DFT results

LaLuO2S (space group P3m1), -1.5% biaxial strain in the (0001) plane by SevenNet-l3i5 (machine-learned potential) -> strain energy Es 4.954 meV per atom, average in-plane stress (σxx + σyy)/2 (tensile > 0) -2.506 GPa
K4HgCS (space group R3m, no. 160), +2% biaxial strain in the (0001) plane, other dimensions held by GGA-PBE -> strain energy Es 3.902 meV per atom, average in-plane stress (σxx + σyy)/2 (tensile > 0) 0.972 GPa
PdCu4Al4Sn (space group Cm), +1.5% biaxial strain in the (001) plane by PET-OMat-S (machine-learned potential) -> strain energy Es 3.413 meV per atom, average in-plane stress (σxx + σyy)/2 (tensile > 0) 2.335 GPa
ordered GaP0.5As0.5 (space group Pmn2_1, no. 31), +2% biaxial strain in the (001) plane, other dimensions held by GFN1-xTB (tight binding) -> strain energy Es 7.656 meV per atom, average in-plane stress (σxx + σyy)/2 (tensile > 0) 2.538 GPa